{"formula": "In3Ga2AlAs6", "sg": "P2", "case": "Mg substituting for In (site 2 of 2), 1 in 6", "xc": "PBEsol", "ΔE_sub [eV]": 0.11}
{"formula": "trigonal RuAgF6", "sg": "#163", "case": "Co incorporated on the Ru sublattice (Co_Ru), 1/6 substitution", "xc": "r2SCAN+rVV10", "ΔE_sub [eV]": 1.17}
{"formula": "2H-GaS", "case": "I incorporated on the S sublattice (I_S), 1/16 substitution", "xc": "rVV10", "ΔE_sub [eV]": 1.77}
{"formula": "antifluorite Mg2Ge", "sg": "Fm-3m", "case": "Br substituting for Ge, 1 in 16", "xc": "PBEsol", "ΔE_sub [eV]": 0.89}
{"formula": "triclinic Sn8Ge7Si", "sg": "#1", "case": "Al incorporated on the Sn sublattice (Al_Sn) (site 3 of 8), 1/16 substitution", "xc": "PBEsol", "ΔE_sub [eV]": -0.02}
{"formula": "YSc2N3", "sg": "P-3m1", "case": "Zr substituting for Sc, 1 in 8", "xc": "vdW-DF", "remark": "doubtful: it includes the strain energy of another functional's geometry", "ΔE_sub [eV]": -0.13}
{"formula": "monoclinic Sn5Ge8Si", "sg": "#8", "case": "In incorporated on the Sn sublattice (In_Sn) (site 2 of 5), 1/15 substitution", "xc": "PET-OMat-S+D3(BJ) (machine-learned potential)", "ΔE_sub [eV]": 0.44}
{"formula": "PdAl", "sg": "P213", "case": "Zr substituting for Pd, 1 in 16", "xc": "HSE06", "remark": "doubtful", "ΔE_sub [eV]": 2.62}
{"formula": "tetragonal AgInTe2", "sg": "#122", "case": "P incorporated on the Te sublattice (P_Te), 1/16 substitution", "xc": "HSE06", "ΔE_sub [eV]": 1.65}
{"formula": "trigonal Mg3Cd2ZnS6", "sg": "#156", "case": "Ga incorporated on the Zn sublattice (Ga_Zn), 1/4 substitution", "xc": "MS-B86bl", "remark": "doubtful: it includes the strain energy of another functional's geometry", "ΔE_sub [eV]": 1.20}
{"formula": "trigonal Ba6PtSb2", "sg": "#157", "case": "Pb incorporated on the Sb sublattice (Pb_Sb), 1/6 substitution", "xc": "r²SCAN", "ΔE_sub [eV]": 1.04}
{"formula": "monoclinic CsSbF4", "sg": "#5", "case": "O incorporated on the F sublattice (O_F) (1-fold site), 1/16 substitution", "xc": "SCAN+rVV10", "remark": "doubtful: it includes the strain energy of another functional's geometry", "ΔE_sub [eV]": 2.44}
{"formula": "rhombohedral La4Ni3Pb4", "sg": "#146", "case": "K incorporated on the La sublattice (K_La) (7-fold site), 1/12 substitution", "xc": "optB88-vdW", "remark": "doubtful: it includes the strain energy of another functional's geometry", "ΔE_sub [eV]": 1.10}
{"formula": "monoclinic Sr2Ti3O8", "sg": "#12", "case": "Ta incorporated on the Ti sublattice (Ta_Ti) (site 2 of 2), 1/6 substitution", "xc": "PBEsol", "ΔE_sub [eV]": 1.09}
{"formula": "Ta3Pd", "sg": "Pm-3n", "case": "Zn substituting for Pd, 1 in 8", "xc": "MS-PBEl", "remark": "doubtful: it includes the strain energy of another functional's geometry", "ΔE_sub [eV]": 0.90}
{"formula": "Rb3OI", "sg": "Pm-3m", "case": "Br substituting for I, 1 in 7", "xc": "HSE06", "remark": "doubtful: it includes the strain energy of another functional's geometry", "ΔE_sub [eV]": -0.31}
{"formula": "tetragonal SrCuPtGe2", "sg": "#119", "case": "Si incorporated on the Ge sublattice (Si_Ge), 1/10 substitution", "xc": "PET-MAD-S 1.6 (machine-learned potential)", "ΔE_sub [eV]": -0.21}
{"formula": "hexagonal NbAu2", "sg": "#191", "case": "Ge incorporated on the Au sublattice (Ge_Au), 1/18 substitution", "xc": "HSE06", "ΔE_sub [eV]": 0.83}
{"formula": "B11 TiAg", "sg": "#129", "case": "Bi incorporated on the Ti sublattice (Bi_Ti), 1/16 substitution", "xc": "r²SCAN", "ΔE_sub [eV]": 0.79}
{"formula": "hcp Ag", "sg": "P63/mmc", "case": "Pb substituting for Ag, 1 in 36", "xc": "r²SCAN", "remark": "doubtful: it includes the strain energy of another functional's geometry", "ΔE_sub [eV]": 0.17}
{"formula": "La4LuScO9", "sg": "Cm", "case": "Cl substituting for O (site 1 of 9), 1 in 18", "xc": "HSE06", "remark": "doubtful: two programs disagree under PBEsol", "ΔE_sub [eV]": 2.50}
{"formula": "MgScCrS4", "sg": "Imma", "case": "Ti substituting for Sc, 1 in 4", "xc": "PET-OMat-S (machine-learned potential)", "ΔE_sub [eV]": 1.46}
{"formula": "tetragonal Ta2VO6", "sg": "#136", "case": "Co incorporated on the Ta sublattice (Co_Ta), 1/8 substitution", "xc": "HSE06", "remark": "not the ground state", "ΔE_sub [eV]": 2.99}
{"formula": "D03 Fe3Ga", "sg": "#225", "case": "Ni incorporated on the Ga sublattice (Ni_Ga), 1/8 substitution", "xc": "AM05", "remark": "doubtful: it includes the strain energy of another functional's geometry", "ΔE_sub [eV]": 0.89}